distorted rutile CrF2 (space group P21/c) was studied in PBE, where its maximum atomic magnetic moment μ<sub>max</sub> equals 3.00 μ_B, its saturation magnetization equals 0.00 T and its lowest energy among non-FM spin configurations, referenced to FM equals -6 meV per magnetic atom. Experiment gives it an ordered moment of 4 μB (distorted rutile, for Cr).